First-principles data

| compound | symmetry | case | functional | remark | result |
|---|---|---|---|---|---|
| Sr4Sm4Ga3AlO16 | P4mm, no. 99 | (111)-oriented surface | r²SCAN+rVV10 | about 0.7 eV less on a face of like energy; a learned potential puts a cut that couldn't be used 0.23 J/m² lower; 4f levels left out | electron affinity (semilocal DFT) 2.87 eV; semilocal ionization energy 5.26 eV |
| Pb10Ir6O27 | R3m | (01-12) surface | r2SCAN | - | surface energy γ 0.87 J/m² |